Within r²SCAN on HSE06 geometries, the titanium-hydrogen pair (Ti_Al–H_i) in wurtzite AlN in P63mc (charge -1, spin 1/2, about Cs symmetry, nucleus: Al with 4 N at 1.86 to 1.90 Å, 3.13 Å from the atom with the most spin) is found to have a quadrupole coupling eQVzz/h of ²⁷Al of -1.51 MHz and a net spin on the atom (in its Voronoi cell) of 0.006 electrons.
Within DD-PBE0 on HSE06 geometries, the magnesium-copper pair (Mg_Al–Cu_i) in corundum (Al2O3) (charge -1, spin 1/2, about C3 symmetry, nucleus: Al with 3 O at 1.79 Å and 1 Cu at 2.12 Å, with the most spin) (remark: this charge is never the stable one) is found to have a quadrupole coupling eQVzz/h of ²⁷Al of -17.3 MHz and a net spin on the atom (in its Voronoi cell) of 0.304 electrons.